First-principles data

compound; case; method; remark; forward activation energy [eV]
a Si dangling bond (backed by two O and one Si) near the interface of SiO2 on Si(001) (model 2); 0.9 Å into the amorphous SiO2 from interface 1, total charge 0, reaction: Si-F + H2O → Si-OH + HF; r2SCAN+rVV10; "one path at one site in one model; not checked against measurements"; 1.29